DFT results

amorphous HfO2 with 6.7 OH per nm², reaction O-H* + MoCl5 → O-MoCl4* + HCl at a full inhibitor layer of 3-hexyne (bound by hexyne + H* → C6H11*; 2.5 per nm²), less one molecule per cell,, 1.19 nm² cell, gas at 10 Pa by transition-state theory on HSE06-D3(BJ)//r2SCAN+rVV10 (remark: not checked against measurements; from a constrained structure, not a true saddle; one patch of a glass that a learned potential made; the true top may be higher; with estimated vibrations) → log10 of the net rate per site in s⁻¹ at 250 °C, ignoring competing reactions 4.1, log10 of the net rate per site in s⁻¹ at 400 °C, ignoring competing reactions 4.1, log10 of the net rate per site in s⁻¹ at 550 °C, ignoring competing reactions 4.0